Computed values

V_O–2H complex near the interface of a-Al2O3 on a-SiO2, 2.1 Å deep in a-Al2O3, measured from interface 1 | HSE06 (remark: one site in one model; an unsure charge correction; a lower structure may be missing; not checked against measurements) | BE (positive if bound) vs. 2 separate interstitial H 2.1 Å into a-Al2O3, EF at the a-Al2O3 gap centre 0.37 eV